Calculated properties

- NiCo<sub>3</sub>Si<sub>4</sub> in R3: PET-OMat-S (machine-learned potential) formation energy -0.57 eV per atom
- PtAu4 in Immm: SevenNet-l3i5 (machine-learned potential) formation energy 0.03 eV per atom
- ordered W<sub>0.25</sub>Mo<sub>0.75</sub>O<sub>2</sub> in Cmmm: PBEsol formation energy -2.03 eV per atom
- HgCaAsI in Pmm2: PBE (remark: doubtful: it includes the strain energy of another functional's geometry) formation energy -0.72 eV per atom
- W<sub>4</sub>As<sub>3</sub>Te<sub>2</sub>I<sub>3</sub> in Pm: r2SCAN+rVV10 (remark: doubtful: it includes the strain energy of another functional's geometry) formation energy 0.13 eV per atom
- Mo<sub>2</sub>WNb in Fm-3m: rSCAN (remark: doubtful: it includes the strain energy of another functional's geometry) formation energy -0.11 eV per atom
- SnTi<sub>3</sub>S<sub>8</sub> in P-4m2: PBE formation energy -0.75 eV per atom
- InTh<sub>2</sub> in I4/mcm: PET-OMat-S (machine-learned potential) formation energy -0.20 eV per atom